Simulation summary

Q: What does DFT-PBEsol give for orthorhombic Ti2Nb2CN3 in Pmmm, No. 47 (+1% biaxial strain in the (100) plane) (remark: doubtful: the k-mesh, or the interpolation on it, may be too coarse)?
A: The density of states within about 0.2 eV of the Fermi level is 0.399 states/eV per atom.